Bi1 Fe2 O6 Sc1 (space group R3) by DFT (LDA) => lattice constant a 5.232 Å, lattice constant c 13.38 Å, density 7.247 g/cm³, mean distance to the nearest neighbour 1.966 Å, shortest distance from Bi to its first shell of neighbours 2.302 Å, longest distance from Bi to its first shell of neighbours 2.407 Å